Calculated properties

DFT-PBEsol run on Mo3PdSe8 (space group R-3) finished: near-Fermi-level density of states (DOS, window half-width ≈ 0.4 eV) = 0.601 states/eV per atom, electron spin polarization in an energy window around EF = -13.05 %, G_VRH = 55.81 GPa, aggregate Young's modulus Y (VRH) = 144.7 GPa, highest zone-center phonon frequency of the computed cell = 228.0 cm-1, maximum local spin moment = 1.012 μ_B